- LiIn2Ga4 (Fmmm), (011) surface: r2SCAN surface energy 0.56 J/m²
- (100) half-Heusler BiCoZr surface, no spin: r2SCAN surface energy 1.71 J/m²